Simulation summary

We ran RPBE on Zr diffusion along the Σ5(310)[001] symmetric tilt GB in bcc Mo (remark: the same calculation in r2SCAN missed its lab check) and found that its solute segregation energy from the preferred site in bulk molybdenum (negative for binding) is -0.43 eV.